Computed values

1. Al2TaNbO8 in Immm: r2SCAN+D3(BJ)-ATM reciprocal of the direction-averaged inverse hole effective mass 1.646 m_0
2. CdK2Cl2Br2 in I4/mmm: PBEsol (remark: doubtful) reciprocal of the direction-averaged inverse hole effective mass 1.553 m_0
3. Pb2Tl2S3 in C2/m: vdW-DF-cx (remark: doubtful: the gap is so narrow that the bands may be inverted) reciprocal of the direction-averaged inverse hole effective mass 0.197 m_0
4. BiGaF6 in R-3: LDA reciprocal of the direction-averaged inverse hole effective mass 2.453 m_0
5. AgYTeSe in Cmm2: r2SCAN reciprocal of the direction-averaged inverse hole effective mass 0.485 m_0, frequency of the highest optical mode at Γ in the computed cell 183.4 cm^-1
6. AlSb2O4Br in P4/mmm: PBEsol reciprocal of the direction-averaged inverse hole effective mass 0.632 m_0, median of the energy distribution of optical transitions 5.473 eV
7. Cs4SSe in R-3m: r2SCAN (remark: doubtful) reciprocal of the direction-averaged inverse hole effective mass 2.273 m_0
8. Cd2SnSiSb4 in I-4: r2SCAN (remark: doubtful: the gap is so narrow that the bands may be inverted) reciprocal of the direction-averaged inverse hole effective mass 0.054 m_0
9. Sc2ZnHfO6 in R3: r2SCAN reciprocal of the direction-averaged inverse hole effective mass 2.042 m_0
10. ordered SrPb2Te2.5S0.5 in C2/m: r2SCAN+rVV10 reciprocal of the direction-averaged inverse hole effective mass 0.220 m_0
11. AlGaSrTe4 in P4/nbm: r2SCAN reciprocal of the direction-averaged inverse hole effective mass 0.563 m_0
12. TlCa2IO6 in R3: PBEsol reciprocal of the direction-averaged inverse hole effective mass 3.967 m_0, isotropic shear modulus μ (Hill approximation) 30.06 GPa, polycrystalline Young's modulus (Hill) 80.09 GPa, elastic stiffness c11 132.3 GPa, elastic stiffness c12 66.97 GPa
13. ZrAuAgLi2S4 in I222: mBJ reciprocal of the direction-averaged inverse hole effective mass 0.962 m_0
14. PdKCsH2 in I4mm: PBEsol reciprocal of the direction-averaged inverse hole effective mass 1.794 m_0, isotropic shear modulus μ (Hill approximation) 5.93 GPa, polycrystalline Young's modulus (Hill) 15.70 GPa, elastic stiffness c11 28.39 GPa, elastic stiffness c12 13.65 GPa
15. CdSrBaAs2 in Cmc2_1: optB88-vdW reciprocal of the direction-averaged inverse hole effective mass 0.227 m_0
16. ScSb3Se2Te4 in Pm: HSE06+D3(BJ) reciprocal of the direction-averaged inverse hole effective mass 0.148 m_0
17. Sb2Sc2Se3STe2 in Cm: r2SCAN+D3(BJ) reciprocal of the direction-averaged inverse hole effective mass 0.477 m_0, frequency of the highest optical mode at Γ in the computed cell 282.4 cm^-1, energy relative to the composition-weighted average of SbScSe2Te and SbScS2Te in their Cm forms -11.31 meV atom⁻¹
18. Hg3Zn2MgSe4Te2 in Cm: PBEsol (remark: doubtful: the gap is so narrow that the bands may be inverted) reciprocal of the direction-averaged inverse hole effective mass 0.080 m_0
19. ordered Sc0.5In0.5YN2 in Cm: TASK reciprocal of the direction-averaged inverse hole effective mass 0.738 m_0
20. MgCdZn2S4 in I-42m: PBEsol reciprocal of the direction-averaged inverse hole effective mass 0.427 m_0, isotropic shear modulus μ (Hill approximation) 24.24 GPa, polycrystalline Young's modulus (Hill) 65.01 GPa, elastic stiffness c11 85.12 GPa, elastic stiffness c12 58.18 GPa
21. SnIn2Si3O11 in P1: r2SCAN+rVV10 reciprocal of the direction-averaged inverse hole effective mass 5.297 m_0
22. ordered Mg0.5Cd0.5PbP2 in I-4: r2SCAN reciprocal of the direction-averaged inverse hole effective mass 0.097 m_0
23. SrB2Te4 in Cccm: r2SCAN (remark: doubtful) reciprocal of the direction-averaged inverse hole effective mass 0.450 m_0
24. Ca2HFCl2 in P-4m2: r2SCAN reciprocal of the direction-averaged inverse hole effective mass 1.413 m_0